Simulation summary

| Crystal | Space group | System | Functional | Remark | Result |
|---|---|---|---|---|---|
| NaTl3Br4 (sodium thallium bromide) | Cmmm | uniaxial [010] strain of +3% | r2SCAN meta-GGA | - | lowest zone-center optical phonon frequency (negative if imaginary) 16.91 cm^-1; mean clamped-ion dielectric constant 4.045; direction-averaged n(0) 2.011 |
| Hf3Zn2In | P4/mmm | +1% uniaxial strain along [001], other dimensions held | HSE06 hybrid DFT | - | lowest zone-center optical phonon frequency (negative if imaginary) 60.29 cm^-1 |
| Ta2Ti2C3 (tantalum titanium carbide) | R3m | - | DFT (PBEsol) | - | lowest zone-center optical phonon frequency (negative if imaginary) 86.74 cm^-1 |
| InMnGaF6 (indium manganese gallium fluoride) | P312 | +3% equibiaxial strain in (0001) | PET-OMat-S (machine-learned potential) | - | lowest zone-center optical phonon frequency (negative if imaginary) 56.38 cm^-1 |
| Ba4Tl3InP4 (barium thallium indium phosphide) | Cm | - | DFT (PBEsol) | - | lowest zone-center optical phonon frequency (negative if imaginary) 44.86 cm^-1 |
| intermetallic BaMgZn2Ga2 | P-3m1 | - | PET-OMat-S (machine-learned potential) | - | lowest zone-center optical phonon frequency (negative if imaginary) 44.28 cm^-1 |
| AgHg2InSe4 (silver mercury indium selenide) | I-42m | -3% equibiaxial strain in (001) | r2SCAN meta-GGA | - | lowest zone-center optical phonon frequency (negative if imaginary) 16.57 cm^-1 |
| InN | F-43m | +0.8% biaxial strain in the (001) plane | DFT (PBEsol) | - | lowest zone-center optical phonon frequency (negative if imaginary) 441.9 cm^-1 |
| intermetallic Cu2Al | C2/m | - | EAM (force field) | doubtful: it relaxed to a cell whose proportions differ from the given one's by over 8% | lowest zone-center optical phonon frequency (negative if imaginary) 70.27 cm^-1 |
| intermetallic TaRuCo | P6_3/mmc | uniaxial [0001] strain of +3% | r2SCAN meta-GGA | - | lowest zone-center optical phonon frequency (negative if imaginary) 92.93 cm^-1 |
| scheelite-type NaBiW2O8 | I-4 | - | HSE06 hybrid DFT | - | lowest zone-center optical phonon frequency (negative if imaginary) 40.25 cm^-1 |
| intermetallic FeGaSn | F-43m | - | DFT (PBEsol) | not the ground state; doubtful | lowest zone-center optical phonon frequency (negative if imaginary) 159.0 cm^-1 |
| Cu2Ge4Sb5As | Cm | - | r2SCAN meta-GGA | - | lowest zone-center optical phonon frequency (negative if imaginary) 45.53 cm^-1 |
| K3Ga3S3Te2Se | P31m | in the Tl3Ga3S3Te2Se lattice | rVV10 | doubtful: a control may not isolate what it is meant to, or may not be quite as described | lowest zone-center optical phonon frequency (negative if imaginary) 18.04 cm^-1 |
| MgCd2ZnO4 (magnesium cadmium zinc oxide) | Amm2 | - | DFT (PBEsol) | - | lowest zone-center optical phonon frequency (negative if imaginary) 53.53 cm^-1; average lattice thermal conductivity at 300 K 14.59 W/(m·K); directionally averaged lattice thermal conductivity at 300 K without isotope scattering 15.30 W/(m·K) |
| VMoC2 | R3m | - | SevenNet-0 (machine-learned potential) | - | lowest zone-center optical phonon frequency (negative if imaginary) 84.44 cm^-1 |